According to r²SCAN, the (010) surface of ZrO2 (space group Pca21) (5.1 Å film) has a valence band maximum below the vacuum level of 7.52 eV. According to PBE+D3(BJ), a sheet of InGaSeTe (space group R3m) (2 layers) (remark: doubtful) has a valence band maximum below the vacuum level of 4.84 eV. At the GGA-PBE level, the (100) surface of PbGeSSe (space group Pmn21) (8.0 Å film) shows a valence band maximum below the vacuum level of 4.59 eV. At the HSE06@PBE level, the rhombohedral Zn2STe (11-20) surface (space group R3m, rhombohedral) (t_film = 8.1 Å) shows a valence band maximum below the vacuum level of 6.00 eV. At the LDA level, the orthorhombic tin monosulfide (010) surface (space group Pnma, orthorhombic) (t_film = 8.1 Å) shows a valence band maximum below the vacuum level of 5.20 eV. In the lab, SnS (Pnma) shows an ionisation energy of 4.71 eV (single crystal, 300 K, XPS). According to GGA-PBE, the (11-20) surface of Sc3AlN4 (space group R-3m) (4.7 Å film) has a valence band maximum below the vacuum level of 3.43 eV. According to GGA-PBEsol, a (001) slab of zinc tungstate (film thickness ~7 Å) has a valence band maximum below the vacuum level of 7.63 eV. At the PBE0@PBE level, the rhombohedral Ba2HF3 (11-20) surface (space group R3m, rhombohedral) (t_film = 4.4 Å) shows a valence band maximum below the vacuum level of 5.47 eV.